- a shorted capacitor of polar (Pca21) Hf0.5Zr0.5O2 (111) between Ir(111) electrodes, 6 cation planes thick, ordered alloy, fcc Ir strained to fit the film, abrupt single-domain model, polarization counted from cubic fluorite, with 1/2 N added for each outermost cation at its top interface, polarized away from the top interface: TASK on r2SCAN+rVV10 geometries (remark: not checked against measurements) out-of-plane electric field in the film (negative if it opposes the polarization) -3.9 MV/cm
- a shorted capacitor of polar (Pca21) Hf0.5Zr0.5O2 (001) between Ti-ended TiN(111) electrodes, 8 cation planes thick, ordered alloy, rock-salt TiN strained to fit the film, abrupt single-domain model, polarization counted from cubic fluorite, with Ru in place of the metal of the electrode's first plane at its top interface, polarized toward the top interface: r2SCAN+rVV10 (remark: not checked against measurements) out-of-plane electric field in the film (negative if it opposes the polarization) 8.8 MV/cm
- capacitor at V = 0 (film: wurtzite Al0.67Sc0.33N (0001), both electrodes: TiN (111) with Ti termination), 8 cation planes thick, ordered alloy with zigzag chains of the rarer cation, rock-salt TiN strained to fit the film, abrupt single-domain model, with Pt in place of the metal of the electrode's first plane at its top interface, polarized away from the top interface: PBEsol on r2SCAN+rVV10 geometries (remark: not checked against measurements; the electrode is strained by up to 5.6%; an electrode reconstructed) out-of-plane electric field in the film (negative if it opposes the polarization) 0.0 MV/cm
- capacitor at V = 0 (film: wurtzite Al0.75Y0.25N (0001), both electrodes: ZrN (111) with N termination), 8 cation planes thick, ordered alloy with zigzag chains of the rarer cation, rock-salt ZrN strained to fit the film, single domain: PBEsol on r2SCAN+rVV10 geometries (remark: not checked against measurements; an electrode reconstructed; an interface reacted) out-of-plane electric field in the film (negative if it opposes the polarization) -4.1 MV/cm
- MFM capacitor at 0 V (ferroelectric: Pca21 Hf0.5Zr0.5O2 (001), both electrodes: Mo (001)), 8 cation planes thick, ordered alloy, bcc Mo strained to fit the film, abrupt single-domain model, polarization counted from cubic fluorite: TASK on r2SCAN+rVV10 geometries (remark: not checked against measurements; the electrode is strained by up to 5.6%) out-of-plane electric field in the film (negative if it opposes the polarization) 2.7 MV/cm
- MFM capacitor at V = 0 (film: Pca21 HfO2 (001), both electrodes: Zr (0001)), 8 cation planes thick, hcp Zr strained to fit the film, abrupt single-domain model, polarization counted from cubic fluorite: TASK on r2SCAN+rVV10 geometries (remark: not checked against measurements; the electrode is strained by up to 7.1%; an electrode reconstructed) out-of-plane electric field in the film (negative if it opposes the polarization) 1.0 MV/cm
- MFM capacitor at V = 0 (film: Pca21 Hf0.5Zr0.5O2 (001), both electrodes: Pd (111)), 8 cation planes thick, ordered alloy, fcc Pd strained to fit the film, abrupt single-domain model, polarization counted from cubic fluorite: PBEsol on r2SCAN+rVV10 geometries (remark: not checked against measurements; the electrode is strained by up to 5.4%) out-of-plane electric field in the film (negative if it opposes the polarization) 3.6 MV/cm
- FE Hf0.5Zr0.5O2(001) (Pca2_1) between Si-terminated CoSi2(001) plates with no voltage across them, 8 cation planes thick, ordered alloy, fluorite-type CoSi2 strained to fit the film, abrupt single-domain model, polarization counted from cubic fluorite, with 1/2 O removed for each outermost cation at its top interface, polarized away from the top interface: TASK on r2SCAN+rVV10 geometries (remark: not checked against measurements; the electrode is strained by up to 5.1%) out-of-plane electric field in the film (negative if it opposes the polarization) -1.0 MV/cm